Calculated properties

[r²SCAN molecular dynamics] bare Cu(111), one impact of a neutral 5 eV F atom, incident along the normal, on a line that passes 0.71 Å from Cu at the top and 1.90 Å from Cu at the top, slab at 0 K, depths below the host's highest atom, negative above it (remark: the total energy wasn't well conserved; one trajectory, not a mean): kinetic energy of the impinging particle at a simulation time of 1.1 fs = 6.96 eV, kinetic energy of the impinging particle at a simulation time of 8.3 fs = 8.15 eV, kinetic energy of the impinging particle at a simulation time of 15.1 fs = 8.04 eV, kinetic energy of the impinging particle at a simulation time of 21 fs = 2.41 eV, kinetic energy of the impinging particle at a simulation time of 25.5 fs = 3.73 eV, kinetic energy of the impinging particle at a simulation time of 35 fs = 4.42 eV
[rev-vdW-DF2] Co(tmeda)Cl2 adsorbed on Co/Si-terminated CoSi(100) precovered with 3.8 I per nm², 1.56 nm² cell, tmeda: tetramethylethylenediamine (remark: this method missed its lab check on clean surfaces; the search may have missed a lower arrangement of the layer): binding energy to the surface (negative if bound) = -2.55 eV
[DFT-r2SCAN] O vacancy with added Se near the amorphous SiO2/amorphous InGaZnO4 interface, in the amorphous InGaZnO4, 1.3 Å away from interface 1 (remark: one site in one model; one charge is only metastable; the glass itself may hold the carrier; the passivant doesn't stay bonded at the defect; includes a wider rearrangement of the stack; an unsure charge correction; the same calculation in HSE06 missed its lab check): (+5/+4) charge transition level above the VBM of amorphous InGaZnO4 = -0.19 eV
[RPBE//r²SCAN+rVV10] α-cristobalite SiO2(101) surface with 4.9 single silanol groups/nm², reaction O-GaEt2* + H → O-GaEt(CH2CH2)* + H2 (hydrogen abstraction by a radical; following O-H* + GaEt3 → O-GaEt2* + C2H6; the grafted Ga is bonded to one O and one OH of the surface), 1.63 nm² surface cell (remark: not checked against measurements): ΔE_rxn (separated reactants → separated products) = -0.36 eV, reaction energy from isolated reactants to adsorbed products (before desorption) = -0.36 eV, energy of desorption of the volatile reaction product = 0.00 eV
[r²SCAN+rVV10//rev-vdW-DF2] the reaction CH3CH2OH* + F* → CH3CH2O* + HF* on Ru(0001) precovered with 11.8 F per nm², 1.02 nm² cell (remark: the same calculation in rev-vdW-DF2 missed its lab check on clean surfaces' barriers; an adsorbed state may be short-lived): reverse reaction barrier with respect to separately adsorbed products = 1.55 eV
[RPBE//rev-vdW-DF2] elementary step CH2C* → CHC* + H* at the Al/Ru-terminated (110) surface of RuAl: barrier height from the adsorbed reactant to the transition state = 0.78 eV
[DFT-r2SCAN] rhodium aluminide (space group Pm-3m), vacancy-mediated Cr diffusion, occupying the Al lattice site, associated with a missing Al atom: Q_Bader(Cr), lowest-energy state = 0.91 e, local magnetic moment on Cr in the most stable configuration = 3.12 μ_B, ΔV_rel (ground state) = -4.6 Å^3, shortest Cr–Rh interatomic distance in the most stable configuration = 2.59 angstrom, shortest Cr–Al interatomic distance in the most stable configuration = 2.94 angstrom
[DFT-r2SCAN] amorphous Ga-Zn-O with Ga:Zn = 2:1, Ga atom (bonded to 4 O; 3.63 Å from the defect) at an O vacancy (charge +2; the missing O was bonded to 2 Ga and 2 Zn; nearest metals Ga at 2.1 Å, Ga at 2.3 Å, Zn at 2.4 Å, Zn at 2.7 Å and Ga at 3.6 Å) (remark: such values missed their lab check; a learned potential made the glass): ⁷¹Ga QCC (C_Q) = 21.1 MHz, η_Q = 0.86
[DFT-r2SCAN] zirconium disilicide (space group Cmcm), Al atom occupying a Zr lattice site (remark: not checked against measurements): solution energy of Al relative to bulk Al and bulk Zr = 4.08 eV
[PBE0-D3(BJ)/SMD//B3LYP-D4] aqueous F⁻-assisted H2O2 oxidation of the Si-Si bond of SiH(OH)2-SiH3, a cluster model for silicon, 3 more explicit waters, c(etchant) = 1 mol/L, etchant preassembled, oxidation in multiple steps (remark: this method missed its lab check): Gibbs free energy of the reactant complex relative to the separated reactants at 25 °C = -4.9 kJ mol⁻¹, activation free energy ΔG‡ from the isolated reactants to TS1 at 25 °C (H transfer with formation of the Si-O bond) = 53.9 kJ mol⁻¹, Gibbs free energy change for forming the intermediate adduct from the separated reactants at 25 °C = 49.2 kJ mol⁻¹, relative free energy ΔG of transition state 2 (2 H transfers accompanying Si–O formation and rupture of Si–Si and O–O) at 25 °C with the separated reactants taken as zero = 49.3 kJ mol⁻¹, Gibbs free energy of the product complex relative to the separated reactants at 25 °C = -522.8 kJ mol⁻¹
[DFT-HSE06] aluminum nitride, Ca-Sc pair (Ca_Al–Sc_Al), spin-1/2 center with charge 0 and roughly C1 symmetry: sum of Al atomic spin populations = -0.01 electrons, sum of Ca atomic spin populations = 0.05 electrons, sum of N atomic spin populations = 0.96 electrons, sum of Sc atomic spin populations = 0.00 electrons
[RPBE] Si diffusion along the Σ11 (113)[1-10] symmetric tilt grain boundary in fcc Ir (remark: the same calculation in r2SCAN missed its lab check): segregation energy relative to the most stable site in bulk Ir (negative = favourable) = -0.51 eV
[DFT-PBEsol] hydroxylated cubic bixbyite In2O3(111) at a bridging OH coverage of 3.4 per nm², band of the skeletal bend at Mo bonded to Cl and three O (mixed with the skeletal bend at In bonded to six O; In-O stretch of O bonded to In and Mo; 2 modes per cell) at the reacting site after the step O-H* + MoO2Cl2 → O-MoO2Cl* + HCl, 1.8 nm² supercell (remark: not checked against measurements; noisy force constants; the product may have lower forms): integrated IR absorption intensity per cell, polarised along the surface normal = 3.1 km/mol
[r²SCAN+rVV10] polar orthorhombic Hf0.5Zr0.5O2 (space group Pca2_1) with 6.25% of the cations replaced by Mg and 12.5% by Nb, stress-free, single Hf13Zr13Nb4Mg2O64 special quasirandom structure, collective polarization reversal through the nonpolar tetragonal intermediate (remark: the tetragonal structure is distorted): mean distance moved by the anions relative to the cations = 0.555 angstrom, average dynamical charge per anion along the switching path = -1.97 e
[r²SCAN on HSE06 geometries] HZO (space group Pc), F-La pair (F_O–La_Zr), polar orthorhombic phase, Hf and Zr in alternate (001) planes, charge -1, spin 1/2, on the O site with 1 Hf and 2 Zr at a mean 2.11 Å, about C1 symmetry, nucleus: Zr with 6 O at 2.11 to 2.42 Å and 1 F at 2.17 Å, with the most spin (remark: hardly checked against measurements for such a metal; this charge is never the stable one; much of the isotropic part may be the PAW potential's error; the isotropic part is numerically unsure by about 3 MHz; the orbital term is left out, and may be large; the isotropic part lacks core polarization; in a test radical the isotropic part was over 25% off the all-electron value): ⁹¹Zr isotropic hyperfine coupling constant = 72.2 MHz
[r²SCAN on r²SCAN+rVV10 geometries] amorphous SiBCN with 8 at.% H (Si28B24N54C8H10 model), reaction B-N + HBr → B-Br + H-N of one molecule with one B-N bond, breaking one 1.47 Å bond picked to give a low-energy product, where the target B has 3 bonds to N and the outgoing N has 3 to B, the breaking one meeting the others at 96° and 118° (remark: not checked against measurements; the glass is a bond-switching model; this glass's gap and easiest reactions may be those of defects): pre-reaction complex (PRC) formation energy from the free gas molecule and the empty glass host = 0.01 eV
[DFT-HSE06] regular Ge-Ge bond with added NH near the interface of GeO2 on Ge(001), distance from interface 1 into the Ge: 1.1 Å (remark: one site in one model; this method missed its lab check): a_iso (73Ge, atom with the most spin, q = -1) = -17.6 MHz
[r²SCAN+rVV10//rev-vdW-DF2] elementary step CH3CH2CH2CH3* → CH3CH2CH2CH2* + H* at the Co/Si-terminated (110) surface of CoSi2 (remark: the same calculation in rev-vdW-DF2 missed its lab check): barrier height from the adsorbed reactant to the transition state = 1.03 eV, TS energy vs. gas-phase reactant = 0.52 eV
[DFT-HSE06] gallium nitride, Mg-F pair (Mg_Ga–F_i), charge -1, spin 1/2, about Cs symmetry, nucleus: F with 1 Mg at 1.85 Å, part of the defect, 2.18 Å from the atom with the most spin (remark: in a test radical the isotropic part was over 25% off the all-electron value): isotropic part of the fluorine-19 hyperfine coupling = 279 MHz, ¹⁹F dipolar hyperfine coupling T (A∥ = A_iso + 2T) = 152 MHz
[r²SCAN+rVV10] Si(100)-(2×1), with one H on each dimer atom, band of the antisymmetric stretch of H bonded to Ru and Si (one mode per cell) at the reacting site after the step Si-H* + Ru(EtCp)(dmpd) → Si-Ru(EtCp)* + Hdmpd (dmpd = 2,4-dimethylpentadienyl), 1.2 nm² cell (remark: the product may have lower forms): vibrational frequency in the harmonic approximation = 1080 1/cm, vibrational wavenumber in the harmonic approximation with hydrogen exchanged for deuterium = 778 1/cm
[DD-r²SCAN] cubic boron arsenide (space group F-43m), Si-Si pair (Si_As–Si_B), ground-state configuration in each charge state (remark: not checked against measurements): lowest eigenvalue of the elastic dipole tensor in charge state 0 (positive for lattice expansion) = 10.1 eV, median of the three elastic dipole tensor eigenvalues for the defect with charge 0 (positive when the crystal tends to expand) = 10.1 eV, largest eigenvalue of the defect force-dipole tensor at charge 0 (positive when the defect expands the lattice) = 11.3 eV
[r²SCAN molecular dynamics] one-layer MoS2 with 8.6 S atoms per nm² replaced by F, recoil ejection of MoF from the surface, collective outward-normal kick to MoF including bridging ligands, 3 Mo-S, 2 Mo-F and 2 F-Mo surface bonds, Mo 1.90 Å below the highest atom, 1.40 nm² cell, 0 K (remark: not checked against measurements; it probably has to squeeze past another atom; the threshold for a recoil of one of its atoms alone could be quite different): critical recoil energy for the Mo to be ejected as MoF2 = 10.5 eV
[ωB97M-V/SMD//B3LYP-D4] third saddle point along the aqueous acidic hydrolysis path of the Ge-O bond of Ge(OH)-OGeOH (cluster model for GeO) with H3O⁺, 3 further explicit waters, etchant at 1 mol/L, associative path; at this point: Ge-O forms: Wiberg bond index of the Ge–O bond to the leaving group = 0.51, IAO net charge q(Ge) of the central atom = 0.93 e, IAO charge q(O) of the leaving atom = -0.74 e, Ge-O Wiberg bond order (forming bond) = 0.06
[DFT-HSE06] monoclinic zirconia, Cl-vacancy pair (Cl_O–Vac_O), charge 0, spin 1/2, on the O site with 3 Zr at a mean 2.09 Å and the O site with 3 Zr at a mean 2.09 Å, about C1 symmetry, nucleus: Zr with 7 O at 2.06 to 2.25 Å, 3.36 Å from the atom with the most spin: integrated spin magnetization in the atom's Voronoi volume = 0.019 electrons, PAW-sphere s spin population of the atom = 0.002 electrons, integrated d spin density inside the atomic PAW sphere = 0.015 electrons